Computed values

1. a-InGaZnO (In:Ga:Zn = 1:1:2), 36 Zn atoms, defect-free, melt-quenched sample 6: r2SCAN with semicore states (remark: such values missed their lab check; a learned potential made the glass) mean size of the quadrupole coupling C_Q of ⁶⁷Zn (over all) 22.3 MHz, mean size of the quadrupole coupling C_Q of ⁶⁷Zn (over the 29 bonded to 4 O) 22.8 MHz, mean size of the quadrupole coupling C_Q of ⁶⁷Zn (over the 7 bonded to 5 O) 20.1 MHz
2. amorphous InGaZnO4 cooled from the melt at 3 K/ps, in the absence of defects: r2SCAN with semicore states (remark: such values missed their lab check; a learned potential made the glass) mean size of the quadrupole coupling C_Q of ⁶⁷Zn (highest of 7 quenched samples) 25.0 MHz, scatter (1σ) of the mean size of the quadrupole coupling C_Q of ⁶⁷Zn (over 7 quenched samples) 1.2 MHz, mean size of the quadrupole coupling C_Q of ⁷¹Ga (mean over 7 quenched samples) 17.3 MHz, mean size of the quadrupole coupling C_Q of ⁷¹Ga (lowest of 7 quenched samples) 15.9 MHz, mean size of the quadrupole coupling C_Q of ⁷¹Ga (highest of 7 quenched samples) 19.1 MHz, scatter (1σ) of the mean size of the quadrupole coupling C_Q of ⁷¹Ga (over 7 quenched samples) 1.1 MHz
3. a-InGaZnO (In:Ga:Zn = 5:1:6), 36 Zn atoms, defect-free, melt-quenched sample 4: LAK on r2SCAN geometries (remark: such values missed their lab check; a learned potential made the glass) mean size of the quadrupole coupling C_Q of ⁶⁷Zn (over all) 20.4 MHz, mean size of the quadrupole coupling C_Q of ⁶⁷Zn (over the 28 bonded to 4 O) 20.8 MHz, mean size of the quadrupole coupling C_Q of ⁶⁷Zn (over the 8 bonded to 5 O) 19.0 MHz
4. a-InGaZnO (In:Ga:Zn = 4:2:3), 24 Zn atoms, defect-free, melt-quenched sample 2: LAK on r2SCAN geometries (remark: such values missed their lab check; a learned potential made the glass) mean size of the quadrupole coupling C_Q of ⁶⁷Zn (over all) 20.1 MHz, mean size of the quadrupole coupling C_Q of ⁶⁷Zn (over the 18 bonded to 4 O) 22.5 MHz, mean size of the quadrupole coupling C_Q of ⁶⁷Zn (over the 6 bonded to 5 O) 13.1 MHz